Simulation summary

Si2N2O (Cmc21)
functional: DFT (PBE)
calculated minimum vertical band gap: 5.042 eV

NPTi2 (P4/mmm, tetragonal)
functional: PET-OMat-S (machine-learned potential)
V/N: 12.7 Å³/atom

CSi7 (C2/m, monoclinic), +0.75% biaxial strain parallel to (001)
functional: Tersoff (force field)
E_strained − E_unstrained: 1.264 meV/atom
average of the two in-plane principal stresses (tension taken as positive): 1.572 GPa

CsMoO8WY (P3m1, trigonal)
functional: DFT (PBE)
elastic stiffness coefficient c33: 16.21 GPa
elastic stiffness coefficient c44: 9.69 GPa
Voigt-Reuss-Hill Poisson ratio ν_VRH: 0.240
isotropic aggregate VP: 3.022 km/s
transverse sound velocity vt of the polycrystalline aggregate: 1.767 km/s
Debye temperature from elastic constants: 206.3 K

NaSr2OsS6 (Fm-3m)
functional: DFT (PBEsol)
electronic density of states near the Fermi level (within about 0.2 eV): 0.882 states/eV per atom

Pt3Cd3Sn2 intermetallic (Pm, monoclinic), -3% biaxial strain parallel to (001)
functional: DFT (PBEsol)
V/N: 19.1 Å³/atom

CdZnSe2 (cadmium zinc selenide) (R-3m, rhombohedral)
functional: vdW-DF-C09
⟨vF⟩: 4.002 10⁵ m/s

GeSi (P63/mmc, hexagonal)
functional: DFT (LDA)
electronic density of states near the Fermi level (within about 0.2 eV): 0.348 states/eV per atom
⟨vF⟩: 11.69 10⁵ m/s

Nb4ZrCN4 (R3m), at 7.5 GPa
functional: DFT (PBE)
electronic density of states near the Fermi level (within about 0.2 eV): 0.452 states/eV per atom

CHfMoN (P4/mmm, tetragonal)
functional: DFT (PBEsol)
lowest Γ-point phonon frequency excluding acoustic modes (imaginary reported as negative): 124.2 1/cm

lithium ditungstate (P-1, triclinic), +2% biaxial strain parallel to (001)
functional: DFT (r2SCAN)
average electron effective mass: 3.59 m_e

AlFeN2O8 (C2, monoclinic)
functional: DFT (PBE)
ΔHf: -0.63 eV/atom

SiSn (P3m1, trigonal)
functional: SevenNet-0 (machine-learned potential)
lowest Γ-point phonon frequency excluding acoustic modes (imaginary reported as negative): 51.99 1/cm

Li2TaNbO6 (lithium tantalum niobium oxide) (R3, rhombohedral), under uniaxial strain of +3% in the [0001] direction
functional: DFT (PBE)
remark: doubtful
average electron effective mass: 1.47 m_e

BiBrO4Sc2 (P4/mmm, tetragonal)
functional: DFT (PBEsol)
hole effective mass (harmonic mean over directions): 1.230 m_e

GaIn3SSe3 (P3m1, trigonal), external pressure of 2 GPa
functional: PBEsol+D3
calculated E_gap: 0.43 eV